{"compound": "ZrCo6P4", "space_group": "P-6m2", "system": "-1.2% biaxial strain in the (10-10) plane", "method": "PET-OMat-S (machine-learned potential)", "energy relative to the unstrained structure [meV per atom]": 4.069, "average in-plane stress (tensile positive) [GPa]": -4.845}